Calculated properties

| formula | space group | system | theory | surface energy [J/m²] |
|---|---|---|---|---|
| Cu8Sn3MoS12 | P1 | (001) surface | r2SCAN | 0.20 |
| Ta2CuGa3(21-30) surface | P6_3/mmc | - | PBEsol | 1.89 |